Computed values

Within DFT-r2SCAN, tetragonal Hf2TiLiO6 (#87) is found to have an electronic DOS in a window of about ±0.2 eV centered on the Fermi energy of 0.373 states/eV per atom.
Within WC, La2Pd2Tl (P4/mbm) (remark: doubtful) is found to have an electronic DOS in a window of about ±0.2 eV centered on the Fermi energy of 0.563 states/eV per atom.
Within DFT-PBEsol, FeCo2Ga4 (I4/mmm) (+2.4% biaxial strain in the (001) plane, other dimensions held) (remark: doubtful) is found to have an electronic DOS in a window of about ±0.2 eV centered on the Fermi energy of 0.650 states/eV per atom, a maximum site-projected spin moment of 0.000 μB and an E_strain of 15.72 meV per atom.
Li2CaAg2Bi2 (R-3m) was studied in WC, where its electronic DOS in a window of about ±0.2 eV centered on the Fermi energy equals 0.156 states/eV per atom.